Calculated properties

Task: estimate the r²SCAN+U result for AgMnO3 in Cmmm.
Answer: wavelength at the reflectance minimum 460 nm and reflectance at the dip 31 %

Q: What does r2SCAN give for Ba5Ga5Bi in P-6m2?
A: The wavelength at the reflectance minimum is 520 nm and the reflectance at the dip is 46 %.

Q: What does r2SCAN give for ordered MnGa0.5Al0.5 in Pmmm?
A: The wavelength at the reflectance minimum is 430 nm and the reflectance at the dip is 44 %.

Q: What does r2SCAN give for YPdSn in P-62m?
A: The wavelength at the reflectance minimum is 480 nm and the reflectance at the dip is 42 %.

Q: What does r2SCAN give for BaSr2Pt2 in P4/mbm?
A: The wavelength at the reflectance minimum is 400 nm and the reflectance at the dip is 37 %.

Q: What does r2SCAN give for Y2C2Te in C2/c?
A: The wavelength at the reflectance minimum is 510 nm and the reflectance at the dip is 27 %.

Q: What does r2SCAN give for SrCu4Al2 in I4/mcm?
A: The wavelength at the reflectance minimum is 580 nm and the reflectance at the dip is 43 %.

Q: What does r2SCAN give for Y4Rh3Ir in P4/mmm?
A: The wavelength at the reflectance minimum is 480 nm and the reflectance at the dip is 32 %.

Task: estimate the r2SCAN result for HfPdAu4 in C2/m.
Answer: wavelength at the reflectance minimum 480 nm and reflectance at the dip 47 %

Q: What does r2SCAN give for YAmN2 in R-3m?
A: The wavelength at the reflectance minimum is 600 nm and the reflectance at the dip is 25 %.

Task: estimate the r2SCAN result for BaMg2Au in Cmcm.
Answer: wavelength at the reflectance minimum 580 nm and reflectance at the dip 52 %

Q: What does r2SCAN give for Ba2Au2Al6Si3 in I4mm?
A: The wavelength at the reflectance minimum is 650 nm and the reflectance at the dip is 52 %.